When a Cl atom (bonded to Ta) of intact adsorbed TaCl5 on bare W(110) (coverage 0.88 per nm²) is calculated with r2SCAN+rVV10 (remark: partly dissociated, with a bond stretched by over 18%; at best metastable, as a reacted form is lower), the length of the Cl–Ta bond is 2.33 angstrom and the vertical offset Δz from the highest non-H atom of the pre-adsorption surface is 4.4 angstrom.